Simulation summary

LAK on r²SCAN geometries predicts that a Ga atom (bonded to 5 O; to 4 O without the defect; 3.85 Å from the defect) at an O vacancy (charge +2; the missing O was bonded to 2 In and 2 Zn; nearest metals Zn at 1.6 Å, Zn at 1.9 Å, In at 2.5 Å, In at 2.6 Å and Ga at 3.0 Å) in melt-quenched amorphous InGaZnO4 (quench rate 270 K/ps) (remark: such values missed their lab check; a learned potential made the glass; includes a lasting rearrangement of the glass) has a nuclear quadrupole coupling constant C_Q of ⁷¹Ga of -26.2 MHz.